First-principles data

With GGA-PBE, we obtain for Ti2GeO6 in C2 an average nearest-neighbor distance at the 4-coordinate Ti site of 1.821 Å.
With GGA-PBE, we obtain for titanium orthosilicate in C2, no. 5 an average nearest-neighbor distance at the 4-coordinate Ti site of 1.812 Å.
Calculations on TiSnSi2O8 in P-4m2, no. 115 with GGA-PBEsol (remark: doubtful) yield an average nearest-neighbor distance at the 4-coordinate Ti site of 1.803 Å.
Calculations on In2TiAlSbAs3 in Cm, no. 8 with GGA-PBEsol yield an average nearest-neighbor distance at the 4-coordinate Ti site of 2.555 Å.
With GGA-PBE, we obtain for TiSi2O6 in C2 an average nearest-neighbor distance at the 4-coordinate Ti site of 1.816 Å.
Calculations on TiO2 in C2/c with GGA-PBEsol yield an average nearest-neighbor distance at the 4-coordinate Ti site of 1.808 Å.
With GGA-PBEsol, we obtain for SnTi2O6 in C2, no. 5 an average nearest-neighbor distance at the 4-coordinate Ti site of 1.807 Å.